Calculated properties

gaseous CFBr2, name: dibromofluoromethyl radical | binary-encounter-Bethe (BEB) theory on Hartree-Fock orbitals with an ωB97M-V threshold (remark: not checked against measurements) | maximum total electron-impact ionization cross section 9.85 Å² | incident electron energy at maximum ionization cross section 73 eV
substitutional F on the O site in amorphous Ga-Zn-O (Ga:Zn = 2:1), in place of an O atom that had three Ga nearest neighbors at 1.84, 1.86 and 1.87 Å | HSE06 (remark: a learned potential made the glass; not checked against measurements; one site in one model; the ion has left its site, so it's more like an interstitial near a neutral vacancy) | (+/-) thermodynamic transition level below the conduction band edge -0.05 eV
elementary step cyclo[C(CHCH3)CHCHCHCH]* + O* -> cyclo[C(CHCH2)CHCHCHCH]* + OH* on the Ru(10-11) surface | r2SCAN+rVV10//rev-vdW-DF2 (remark: not checked against measurements) | energy of reaction with all species adsorbed separately 0.11 eV
PH3 adsorbed on fluorinated monoclinic HfO2(-111), with 18.3 F per nm², coverage 0.76 per nm², intact | rev-vdW-DF2//r2SCAN+rVV10 (remark: not checked against measurements; the surface is metastable, as it has a lower form; a bond of the surface opens) | adsorption energy, defined as E(adsorbate/surface) − E(surface) − E(free adsorbate) -0.54 eV
clean Si(001)-(2×1) surface, band of the symmetric stretch of H bonded to two Si (one mode per cell) at the reacting site after the step Si2H6(g) → Si2H5* + H* (at the two atoms of one dimer (bare Si and bare Si)), lateral cell size 2.4 nm² | r2SCAN+rVV10 (remark: the product may have lower forms) | harmonic frequency 1003 1/cm | harmonic band position after H → D exchange 720 1/cm
SiO2 on a Si(110) substrate (model #2), Si dangling bond (backed by three Si, a centre of the Pb family) near the interface, depth in Si = 2.2 Å, relative to interface 2 | r²SCAN (remark: one site in one model; shallow levels aren't counted) | stable defect charge at E_F − E_V = 0, with E_V that of Si 0.00 e | thermodynamically stable charge state for E_F at the Si CBM -1 e
OH-terminated amorphous SiO2 (4.1 OH nm⁻²), reaction O-H* + MoOCl4 → O-MoOCl3* + HCl, lateral cell area: 1.45 nm² | ωB97M-V//r2SCAN+rVV10 (remark: r2SCAN+rVV10 missed its lab check on barriers; one patch of a glass that a learned potential made; the slab has a lower form) | reaction barrier from the adsorbed state 0.65 eV | E_TS relative to the separated reactants -0.34 eV
cristobalite-like GeSe2 [I-42d, #122], substitutional C impurity at the Ge site (CGe), at the chemical-potential limit giving the lowest formation energy, Δμ(C) = 0 eV, Δμ(Ge) = -0.9 eV (elemental references) | r2SCAN+rVV10 with HSE06 band edges (remark: not checked against measurements) | formation energy at the VBM for charge state +2 3.16 eV | formation energy at the VBM for charge state 0 2.47 eV | formation energy at the VBM for charge state -1 4.75 eV | formation energy at the VBM for charge state -2 6.52 eV | defect formation energy at mid-gap 2.47 eV
wurtzite AlN with 4.17% Mg and 4.17% Sn on the cation sublattice, no applied stress, one SQS realization with cell contents Al44Mg2Sn2N48, uniformly poled (one domain) | r²SCAN (remark: not checked against measurements) | e33 1.49 C/m2 | e31 -0.59 C/m2 | e15 -0.32 C/m2 | effective piezoelectric stress coefficient e31,f of a clamped film -1.02 C/m2
aqueous-phase Si-H cleavage reaction between HF and the Si(SiH3)2(OH)-H cluster representing silicon, 3 additional explicit water molecules, 1 M etchant, associative mechanism | PBE0-D3(BJ)/SMD//B3LYP-D4 (remark: this method missed its lab check; in ωB97M-V/SMD it lies below a neighboring minimum, so is no barrier from that side) | first transition-state Gibbs energy referenced to infinitely separated reactants (silicon–fluorine bond formation and 2 hydrogen transfers, 25 °C) 60.0 kJ mol⁻¹
added oxygen atom in amorphous TaC, mean of the supercells, without zero-point correction | r²SCAN (remark: not checked against measurements; for H in metallic glasses such barriers are mostly above the measured ones; a learned potential made the glass) | activation energy Q_p for permeation from gaseous triplet O2 on a per-atom basis -0.51 eV
rock salt GaN with Mg on 16.7% of the cation sites and Si on 16.7% of the cation sites, stress-free, one quasi-random Ga32Mg8Si8N48 cell | PBEsol (remark: not checked against measurements) | lattice parameter a 4.193 Å